First-principles data

1. surface reaction C2H4(ads) + O(ads) → CH2CH(ads) + OH(ads) on Ru(10-11): harmonic transition-state theory on RPBE//rev-vdW-DF2 log10 k_fwd (s⁻¹ per site, unit coverages) at 200 °C 1.2, log10 k_fwd (s⁻¹ per site, unit coverages) at 300 °C 3.3, log10 k_fwd (s⁻¹ per site, unit coverages) at 400 °C 4.7, log10(k_rev/s⁻¹) at 300 °C, per site at unit coverages 6.0
2. gas-phase reaction WF5 + NH3 → WF4(NH2) + HF: ωB97M-V//PBE0-D3(BJ) (remark: not checked against measurements) ΔH_rxn at 298 K -20.2 kJ mol⁻¹, Gibbs energy change on reaction at 298 K and 1 bar -14 kJ mol⁻¹, Gibbs energy change on reaction at 500 K and 1 bar -11 kJ mol⁻¹, Gibbs energy change on reaction at 700 K and 1 bar -9 kJ mol⁻¹
3. gaseous CHCl⁻, doublet, anion of: chloromethylene: ωB97X-D3(BJ) Hirshfeld charge on C -0.57 e, Hirshfeld charge on H -0.06 e, Hirshfeld charge on Cl -0.37 e, Hirshfeld spin population on the C atom 0.83, Hirshfeld spin population on the H atom 0.06, Hirshfeld spin population on the Cl atom 0.11
4. reaction TiCpCl3(g) + 2 SiCl4(g) + 8 H2(g) → TiSi2(s) + 5/2 C2H4(g) + 11 HCl(g): RPBE//rev-vdW-DF2 (remark: this method missed its lab check, putting depositions too far uphill) reaction energy (electronic) 7.90 eV, reaction free energy at 200 °C with each gas at 1 bar 5.87 eV, reaction free energy at 300 °C with each gas at 1 bar 5.38 eV, reaction free energy at 400 °C with each gas at 1 bar 4.91 eV